ScMg3B8 (No. 191) by phonons alone in r2SCAN, at 300 K => electron mean free path λ at 300 K (r2SCAN) 22.5 nm
BaZnGe3 (I4mm) by DFT-r2SCAN => ΔE_f -0.35 eV atom⁻¹
Na6LaSb3 (No. 166), temperature: 300 by DFT-r2SCAN => κ_L along c at 300 K (r2SCAN-BTE) 0.69 W/mK
NbTcSi (No. 189), spin-orbit: if heavy by isotropic Eliashberg theory in r2SCAN => T_c (isotropic Migdal–Eliashberg) 13.0 K
BaAg9(10-12) slab (No. 162) by DFT-r2SCAN (remark: perhaps lowered by a distortion) => surface energy σ 0.72 J m⁻²
Rb2HfO3(010) slab (No. 64) by DFT-r2SCAN => surface energy σ 0.21 J m⁻²
AlGe3Sb (No. 62) by HSE06+D3 => net magnetic moment μ 0.00 Bohr magnetons per atom
CsPt9AgGeSb2 (No. 38) by DFT-r2SCAN => ρ(300 K) for 8 nm × 8 nm wire from r2SCAN 36.0 micro-ohm cm